Simulation summary

tetragonal Ga4Pt3RuY2 in P-4m2 was studied in PBEsol+DMFT, where its largest lasting magnetic moment of any d shell in the paramagnetic regime equals 0.000 μB and its max. instantaneous d moment equals 1.447 μB.
Within PBEsol+DMFT, a molybdenum atom occupying a cadmium lattice site in CdP2Si chalcopyrite (1 in every 10 substituted) is found to have a largest lasting magnetic moment of any d shell in the paramagnetic regime of 0.014 μB and a max. instantaneous d moment of 1.527 μB.
A two-dimensional structure of gamma-Cl2Pd (1-layer) was studied in PBEsol+DMFT, where its largest lasting magnetic moment of any d shell in the paramagnetic regime equals 0.000 μB and its max. instantaneous d moment equals 0.834 μB.
Within PBEsol+DMFT, a neutral manganese vacancy in rhombohedral K3Mn2O8 in R-3m (26-atom supercell) is found to have a largest lasting magnetic moment of any d shell in the paramagnetic regime of 0.951 μB and a max. instantaneous d moment of 1.900 μB.